compound  space group  functional  remark  threshold energy for direct absorption of 1 per micrometer [eV]  calculated E_onset − E_g [eV]  threshold energy for direct absorption of 10 per micrometer [eV]  direct contribution to the absorption coefficient at 589 nm [per μm]  ideal solar conversion efficiency of a 0.5 micron thick PV cell without phonon-assisted absorption [%]
C4H8CdO6  P21/c  r2SCAN+rVV10 shifted to the HSE06 gap  -  6.76  0.43  7.19  0.00  0.0
BaHo2NiO5  Immm  r2SCAN+U shifted to the HSE06 gap  4f levels left out  4.58  0.93  5.06  0.00  0.0